DFT results

The (11-20) surface plane of Hf2 In1 N1 (R3m) (thickness t = 4.8 Å) was studied in r²SCAN+SOC, where its work function equals 3.69 eV. Within DSH, Ca1 Ge4 O10 Sr1 (P1) is found to have a photon energy at which the absorption coefficient reaches 10 μm⁻¹ of 6.827 eV, a reflectance R at λ = 589 nm of 8.256 %, a real refractive index (589 nm) of 1.806, a 589 nm extinction coefficient of 0.000, a real refractive index (193 nm) of 2.117 and a 193 nm extinction coefficient of 0.053. Within DFT (PBEsol), SrSnS2 (P21/m) is found to have a mh* (harmonic average over directions) of 0.181 m_0, a GH of 24.35 GPa, a modulus of elasticity (Hill average) of 62.18 GPa, a Poisson's ratio from the Hill-averaged bulk and shear moduli of 0.277 and a longitudinal sound speed in the polycrystalline material of 4.242 km/s. Within PET-MAD-S 1.6 (machine-learned potential), the (1 0 0) surface plane of Mo1 Nb5 Ti2 (I4/mmm) (thickness t = 6.8 Å) is found to have a surface energy of 2.23 J/m2. Within HSEsol, Lu4 Na4 S7 Se1 (R3m) is found to have a calculated Eg of 3.07 eV. The (1 1 0) surface plane of Al1 Na1 Se2 (I-42d) (thickness t = 9.4 Å) was studied in PBEsol+D3 (remark: doubtful: it includes the strain energy of another functional's geometry), where its surface energy equals 0.64 J/m2. V_La⁰ in Ga3 La1 (P6_3/mmc) (supercell of 24 atoms) was studied in r2SCAN meta-GGA, where its mean outward NN displacement Δr around the defect equals -0.136 Å and its largest atomic shift in the host crystal equals 0.262 Å. The (010) surface of Cd3ZnS2Se2 (Amm2) (10.5 Å film) was studied in DFT (PBEsol), where its surface energy equals 0.34 J/m2.